r2SCAN ΔSCF on r2SCAN+rVV10 geometries gives a Si atom (in Cl4H2NSi2; bonded to 3 Cl and Si) of the adsorbed product of the step N-Si(SiCl3)Cl2* + NH3 → N-Si(SiCl3)Cl(NH2)* + HCl (earlier: Si2Cl6 binds at N-H and loses Cl as HCl; SiCl3 = trichlorosilyl) on β-Si3N4(0001) with 6.0 NH2 and 6.0 NH per nm² (coverage 0.67 per nm²) (remark: not checked against measurements; the product may have lower forms) a ΔE_B(Si 2p3/2) relative to Si coordinated by 3 Cl and one Si in Si₂Cl₆ gas of -2.23 eV, a Si 2p3/2 chemical shift in the initial-state approximation, referenced to silicon bonded to 3 Cl and one Si in the free Si₂Cl₆ molecule of -1.39 eV and a Si 2p3/2 final-state shift vs. Si with 3 Cl and one Si as nearest neighbors in Si₂Cl₆ vapor of -0.84 eV.

r2SCAN+rVV10 predicts that the etch step *In + *OH + HCl(g) → *In-Cl + H2O(g) (HCl turning OH into H2O, with its Cl going to In; once the site has reacted with 1 HCl) on pristine amorphous InGaZnO₄ surface (A = 1.16 nm² per surface cell) (remark: one patch of a glass that a learned potential made; other bonds change too; the reference surface relaxed to a lower form) has a zero-point contribution to the reaction energy with reactants and products both at infinite separation of 0.04 eV.

HSE06-D3(BJ)//r2SCAN+rVV10 predicts that the reaction SiHCl3(g) + H* → SiHCl2* + HCl(g) (exchange with a surface group; the two bonds swap partners) at a surface Si atom at a step's edge on H-covered Si(001)-2×1 with unrebonded SB steps (4.73 nm² cell) (remark: not checked against measurements) has an adsorption energy before reaction (negative if bound) of -0.45 eV, a ΔE_rxn from the separated reactants to the separated products of 0.58 eV, an energy of reaction from isolated reactants to adsorbed products, before any product desorbs of 0.34 eV and a ΔE_des of the gaseous product of 0.24 eV.

rev-vdW-DF2//r2SCAN+rVV10 gives HfCl4 adsorbed on a full inhibitor layer of butylphosphonic acid (bound by BuPO3H2 + OH* → PC4H10O3* + H2O; 3.4 per nm²) on amorphous MoO3 with 4.1 OH per nm² (a model of molybdenum's native oxide) (1.46 nm² cell) (remark: not checked against measurements; a structure isn't fully relaxed; includes a rearrangement of the surface; one patch of a glass that a learned potential made) a molecular ΔE_ads (negative for binding) of -1.04 eV.

transition-state theory with Eckart tunneling on ωB97M-V//ωB97X-D3(BJ) gives the abstraction reaction AlF₃ + H → AlF₂ + HF in the gas phase a base-10 logarithm of the limiting high-pressure rate constant k_∞ in cm³ molecule⁻¹ s⁻¹ at 100 °C of -21.8, a base-10 logarithm of the limiting high-pressure rate constant k_∞ in cm³ molecule⁻¹ s⁻¹ at 200 °C of -19.3, a base-10 logarithm of the limiting high-pressure rate constant k_∞ in cm³ molecule⁻¹ s⁻¹ at 300 °C of -17.7 and a base-10 logarithm of the limiting high-pressure rate constant k_∞ in cm³ molecule⁻¹ s⁻¹ at 400 °C of -16.5.

r2SCAN-D4//PBE0-D3(BJ) gives the gas-phase reaction Ni(tmeda)Cl2 → NiCl2 + tmeda (tmeda: tetramethylethylenediamine) (remark: not checked against measurements) a 298 K enthalpy of reaction of 223.9 kJ/mol.

DFT-r2SCAN predicts that an As3≡Ga• dangling bond near the HfO₂/GaAs(110) interface (0.9 Å into the GaAs from interface 1, the upper (110) face of GaAs against HfO2, Fermi level at the VBM of GaAs, against H2 molecules) (remark: one site in one model; not checked against measurements) has a formation energy of the charge state +1 defect from the hydrogen-passivated site of 0.10 eV, a formation energy of the charge state 0 defect from the hydrogen-passivated site of 0.82 eV and a formation energy of the charge state -1 defect from the hydrogen-passivated site of 1.66 eV.

DFT-r2SCAN gives an O vacancy in a stack of amorphous HfO2 and amorphous SiO2 between TiN(001) electrodes with 1.7 more O per nm² (6.5 Å from the electrode's outer plane at interface 1 (with the amorphous HfO2), in the amorphous HfO2, at a site bonded to 3 Hf, 8.6×10¹³ per cm²) (remark: one site in one model) a charge state q(E_F = E_F,electrode) of 0.00 e, a defect-induced gain in Bader electrons of the electrode of 0.00 and a shortest cross-vacancy Hf-Hf distance of 3.22 Å.

DFT-r2SCAN gives an O atom (bonded to 3 In and 1 Zn; 2.91 Å from the defect) at an O vacancy holding one H (charge +1; as H on metal; the missing O was bonded to 1 In, 2 Ga and 1 Zn; nearest metals Ga at 1.8 Å, In at 2.0 Å, Ga at 2.5 Å, Zn at 2.6 Å and Ga at 3.7 Å) in amorphous In-Ga-Zn oxide (In:Ga:Zn = 1:2:1) (remark: not checked against measurements; a learned potential made the glass; without the cell's charged background, about 0.2 eV higher per unit of positive charge; with the core hole its sign may differ) an initial-state O 1s binding energy relative to the average for oxygen in the defect-free film of -0.28 eV and an initial-state oxygen 1s core-electron binding energy minus that of the same atom without the defect of 0.07 eV.

RPBE//rev-vdW-DF2 predicts that Ta(CH₃O)₂* → Ta(CH₃O)* + CH₃O* on the N-terminated ε-TaN(101̄1) surface has an energy barrier for the surface reaction from the adsorbed initial state of 0.81 eV.

rev-vdW-DF2 gives CH3CHCH2 adsorbed on Mo/N-terminated β-Mo2N(001) a minimum adsorbate–surface C–Mo distance of 2.24 Å, a minimum adsorbate–surface H–Mo distance of 2.01 Å, a r_max(C–H), adsorbate-internal bonds of 1.17 Å and a length of the longest C-C bond within the adsorbed species of 1.52 Å.

r2SCAN-D4//ωB97X-D3(BJ) gives the gas-phase electron–CF₃CH₂I collision process yielding the CF₃CHI⁺ fragment ion, a neutral H atom and 2 free electrons (parent molecule: 1,1,1-trifluoro-2-iodoethane) a thermodynamic threshold (T = 0 K) of 12.98 eV.

RPBE//rev-vdW-DF2 predicts that the reaction cyclo[CCCH2CCCHCHCH]* → CH2CCCHCHCHCC* on Al/Ir-terminated IrAl(110) (remark: not checked against measurements) has an energy change of the surface reaction, each species adsorbed on its own of 0.03 eV.

rev-vdW-DF2 predicts that the reaction CH2N* → HCN* + H* on Al/Co-terminated CoAl(110) (remark: this method missed its lab check) has an energy barrier for the surface reaction from the adsorbed initial state of 0.89 eV.

harmonic transition-state theory on rev-vdW-DF2 predicts that the reaction Al(CH3)2* + MoBr4* → Al(CH3)2Br* + MoBr3* on Mo(110) (remark: this method missed its lab check on barriers; only an estimate, as no saddle converged; a reactant or product has no intact minimum) has a log10 of the forward rate constant in s⁻¹ at 200 °C, per site at unit coverages of 3.6, a log10 of the forward rate constant in s⁻¹ at 300 °C, per site at unit coverages of 5.0 and a log10 of the forward rate constant in s⁻¹ at 400 °C, per site at unit coverages of 6.0.

r2SCAN+rVV10 gives Pca2₁ ZrO₂ with 3.12% Sr on cation sites, compensated by vacancies on 1.56% of O sites ((111) layer under equibiaxial strain of +1%, one Zr₃₁SrO₆₃ special quasi-random cell, domain-wall-free polarization reversal through the tetragonal phase) a V‡ per cation site of 34.37 Å3 and a calculated energy gap (at the transition state) of 4.23 eV.

r2SCAN (VASP) gives As on P's site at the intrinsic stacking fault on (111) in GaP [F-43m] (charge 0) a relaxation volume far from the fault of 4.4 Å3.

r2SCAN-D4/SMD//B3LYP-D4 predicts that the aqueous cleavage of the Si-O bond of Si(OH)2-O in the ring Si(OH)2O(Si(OH)2O)2 (a cluster model of strained SiO2) by HF2⁻ (microsolvated by 3 extra waters, 1 mol/L etchant, associative route) (remark: this method missed its lab check) has an activation free energy at 25 °C (largest rise from the reactants or any earlier minimum) of 48.0 kJ/mol and a per-bond log10 TST rate (rate in s⁻¹) for 1 M etchant at T = 25 °C of 4.4.

scalar-relativistic ωB97M-V predicts that a neutral Mn atom interacting with a neutral Ga atom in vacuum (b = 0 trajectory on the lowest electronic state found, as a function of relative translational energy) (remark: not checked against measurements) has a distance of closest approach at 1 eV of 2.041 Å, a distance of closest approach at 3 eV of 1.802 Å, a distance of closest approach at 10 eV of 1.520 Å, a distance of closest approach at 30 eV of 1.266 Å, a distance of closest approach at 100 eV of 0.990 Å and a distance of closest approach at 300 eV of 0.754 Å.

r2SCAN-D4/SMD//B3LYP-D4 with no outer waters predicts that the aqueous conversion of [La(C6H5O7)(H2O)6] (tricapped trigonal prismatic, singlet, ligand bound by 3 carboxyl O, protonated at alcohol O) to [La(C6H5O7)(H2O)6] (tricapped trigonal prismatic, singlet, ligand bound by 1 alcohol OH and 2 carboxyl O, protonated at coordinated alcohol O) (ligand, in any protonation state: citrate) (remark: not checked against measurements) has a standard Gibbs energy change (ΔG°, 25 °C) of -11.0 kJ/mol.

transition-state theory with Eckart tunneling on CCSD(T)//ωB97X-D3(BJ) predicts that SiCl₄ + AlI₃ → SiCl₃I + AlClI₂ (gas-phase ligand exchange) (remark: not checked against measurements; its basis overbinds saddles with such heavy atoms, so the barrier is probably too low) has a base-10 logarithm of the limiting high-pressure rate constant k_∞ in cm³ molecule⁻¹ s⁻¹ at 100 °C of -26.5, a base-10 logarithm of the limiting high-pressure rate constant k_∞ in cm³ molecule⁻¹ s⁻¹ at 200 °C of -24.1, a base-10 logarithm of the limiting high-pressure rate constant k_∞ in cm³ molecule⁻¹ s⁻¹ at 300 °C of -22.5 and a base-10 logarithm of the limiting high-pressure rate constant k_∞ in cm³ molecule⁻¹ s⁻¹ at 400 °C of -21.3.

ωB97X-D3(BJ) predicts that gaseous AsF5 (name: arsenic pentafluoride) has a Hirshfeld charge of the arsenic atom of 0.76 e, a Hirshfeld q_min(F) of -0.18 e and a most positive stockholder (Hirshfeld) charge of any F atom of -0.14 e.

transition-state theory on rev-vdW-DF2//r2SCAN+rVV10 predicts that the reaction Hf(NMe2)4 → Hf(NMe2)3* + NMe2* (Hf(NMe2)4 = tetrakis(dimethylamido)hafnium) at a full inhibitor layer of trichloro(propyl)silane (bound by Si(nPr)Cl3 → SiC3H7* + 3 Cl*; 1.3 per nm²) on pristine W(110) (surface cell area 1.48 nm², p = 10 Pa) (remark: not checked against measurements; from a constrained structure, not a true saddle; the inhibitors move aside, over an unknown barrier; the product can fall back, so it assumes a further step that takes 1 s; with estimated vibrations) has a log₁₀ of the net reaction rate per surface site (s⁻¹) at 150 °C, side reactions ignored of 1.6, a log₁₀ of the net reaction rate per surface site (s⁻¹) at 250 °C, side reactions ignored of -2.5 and a log₁₀ of the net reaction rate per surface site (s⁻¹) at 350 °C, side reactions ignored of -5.2.

HSE06 on r2SCAN+rVV10 geometries gives the Pb-site Sr dopant at a head-to-tail 90° domain wall on the (101) plane of tetragonal PbTiO₃ (charge: 0, defect position (nonpolar parent cell): (0, 0, 0), domain-wall area per defect: 89 Å²) (remark: not checked against measurements) a binding energy of the defect to the domain wall, positive for attraction of 0.024 eV and an absolute energy difference between the two domains of 0.001 eV.